First-principles data

Crystal & Symmetry & Method & Result \\
\hline
half-Heusler DyPtSb & - & r2SCAN meta-GGA & root-mean-square displacement of Dy along one axis at 298 K 0.071 Å; root-mean-square displacement of Pt along one axis at 298 K 0.081 Å; root-mean-square displacement of Sb along one axis at 298 K 0.071 Å \\
K2PtCl4 & P4/mmm & r2SCAN+rVV10 & root-mean-square displacement of K along one axis at 298 K 0.158 Å; root-mean-square displacement of Pt along one axis at 298 K 0.128 Å; root-mean-square displacement of Cl along one axis at 298 K 0.149 Å \\
ScGaO$_3$ (scandium gallium oxide) & P6$_3$cm & r2SCAN meta-GGA & root-mean-square displacement of Sc along one axis at 298 K 0.063 Å; root-mean-square displacement of Ga along one axis at 298 K 0.058 Å; root-mean-square displacement of O along one axis at 298 K 0.069 Å \\
CuAlTeS & Cc & r2SCAN meta-GGA & root-mean-square displacement of Cu along one axis at 298 K 0.123 Å; root-mean-square displacement of Al along one axis at 298 K 0.096 Å; root-mean-square displacement of Te along one axis at 298 K 0.092 Å; root-mean-square displacement of S along one axis at 298 K 0.093 Å \\
U$_2$RhC$_2$ (uranium rhodium carbide) & I4/mmm & r2SCAN meta-GGA & root-mean-square displacement of U along one axis at 298 K 0.065 Å; root-mean-square displacement of Rh along one axis at 298 K 0.089 Å; root-mean-square displacement of C along one axis at 298 K 0.085 Å \\
ZnCoIrO$_6$ (zinc cobalt iridium oxide) & P-31c & r2SCAN+U & root-mean-square displacement of Zn along one axis at 298 K 0.083 Å; root-mean-square displacement of Co along one axis at 298 K 0.061 Å; root-mean-square displacement of Ir along one axis at 298 K 0.057 Å; root-mean-square displacement of O along one axis at 298 K 0.075 Å \\
rock-salt AlN & - & r2SCAN meta-GGA & root-mean-square displacement of Al along one axis at 298 K 0.053 Å; root-mean-square displacement of N along one axis at 298 K 0.053 Å \\
K$_2$PbO$_3$ (potassium lead oxide) & Pnma & r2SCAN meta-GGA & root-mean-square displacement of K along one axis at 298 K 0.133 Å; root-mean-square displacement of Pb along one axis at 298 K 0.094 Å; root-mean-square displacement of O along one axis at 298 K 0.128 Å \\
ZnInCrSe4 & Imma & r2SCAN meta-GGA & root-mean-square displacement of Zn along one axis at 298 K 0.107 Å; root-mean-square displacement of In along one axis at 298 K 0.107 Å; root-mean-square displacement of Cr along one axis at 298 K 0.085 Å; root-mean-square displacement of Se along one axis at 298 K 0.090 Å \\
Cr$_3$AlC$_2$ (chromium aluminum carbide) & P6$_3$/mmc & r2SCAN meta-GGA & root-mean-square displacement of Cr along one axis at 298 K 0.062 Å; root-mean-square displacement of Al along one axis at 298 K 0.080 Å; root-mean-square displacement of C along one axis at 298 K 0.066 Å \\
ZnSiO$_3$ & Pbca & r2SCAN meta-GGA & root-mean-square displacement of Zn along one axis at 298 K 0.090 Å; root-mean-square displacement of Si along one axis at 298 K 0.069 Å; root-mean-square displacement of O along one axis at 298 K 0.091 Å \\
Nd$_3$CuSiS$_7$ & P6$_3$ & r2SCAN meta-GGA & root-mean-square displacement of Nd along one axis at 298 K 0.083 Å; root-mean-square displacement of Cu along one axis at 298 K 0.105 Å; root-mean-square displacement of Si along one axis at 298 K 0.080 Å; root-mean-square displacement of S along one axis at 298 K 0.087 Å \\
ordered BaTe$_{0.5}$S$_{0.5}$ & R-3m & r2SCAN+rVV10 & root-mean-square displacement of Ba along one axis at 298 K 0.107 Å; root-mean-square displacement of Te along one axis at 298 K 0.108 Å; root-mean-square displacement of S along one axis at 298 K 0.112 Å \\
BaMgSe$_2$ (barium magnesium selenide) & Pnma & r2SCAN+rVV10 & root-mean-square displacement of Ba along one axis at 298 K 0.104 Å; root-mean-square displacement of Mg along one axis at 298 K 0.122 Å; root-mean-square displacement of Se along one axis at 298 K 0.102 Å \\
YScO3 & R-3 & r2SCAN meta-GGA & root-mean-square displacement of Y along one axis at 298 K 0.068 Å; root-mean-square displacement of Sc along one axis at 298 K 0.065 Å; root-mean-square displacement of O along one axis at 298 K 0.078 Å \\
Ba$_3$Sr$_4$O$_7$ (barium strontium oxide) & Immm & r2SCAN meta-GGA & root-mean-square displacement of Ba along one axis at 298 K 0.086 Å; root-mean-square displacement of Sr along one axis at 298 K 0.089 Å; root-mean-square displacement of O along one axis at 298 K 0.105 Å \\
Zr$_2$S (zirconium sulfide) & Pnnm & r2SCAN meta-GGA & root-mean-square displacement of Zr along one axis at 298 K 0.065 Å; root-mean-square displacement of S along one axis at 298 K 0.071 Å \\
InBF$_4$ & Pnma & r2SCAN meta-GGA & root-mean-square displacement of In along one axis at 298 K 0.223 Å; root-mean-square displacement of B along one axis at 298 K 0.204 Å; root-mean-square displacement of F along one axis at 298 K 0.271 Å \\
La$_4$SiO$_8$ & Pnma & r2SCAN meta-GGA & root-mean-square displacement of La along one axis at 298 K 0.073 Å; root-mean-square displacement of Si along one axis at 298 K 0.072 Å; root-mean-square displacement of O along one axis at 298 K 0.094 Å \\
NiAu$_2$F$_8$ (nickel gold fluoride) & P2$_1$/c & r2SCAN+U & root-mean-square displacement of Ni along one axis at 298 K 0.099 Å; root-mean-square displacement of Au along one axis at 298 K 0.099 Å; root-mean-square displacement of F along one axis at 298 K 0.135 Å \\
GaSiTe & R-3m & r2SCAN+rVV10 & root-mean-square displacement of Ga along one axis at 298 K 0.113 Å; root-mean-square displacement of Si along one axis at 298 K 0.102 Å; root-mean-square displacement of Te along one axis at 298 K 0.111 Å \\
akimotoite (MgSiO$_3$) & R-3 & r2SCAN meta-GGA & root-mean-square displacement of Mg along one axis at 298 K 0.064 Å; root-mean-square displacement of Si along one axis at 298 K 0.051 Å; root-mean-square displacement of O along one axis at 298 K 0.060 Å \\
spinel CuRh2S4 & Fd-3m & r2SCAN meta-GGA & root-mean-square displacement of Cu along one axis at 298 K 0.096 Å; root-mean-square displacement of Rh along one axis at 298 K 0.079 Å; root-mean-square displacement of S along one axis at 298 K 0.081 Å \\
Ag$_2$SnGeS$_4$ & Pmn2$_1$ & r2SCAN meta-GGA & root-mean-square displacement of Ag along one axis at 298 K 0.179 Å; root-mean-square displacement of Sn along one axis at 298 K 0.141 Å; root-mean-square displacement of Ge along one axis at 298 K 0.114 Å; root-mean-square displacement of S along one axis at 298 K 0.132 Å \\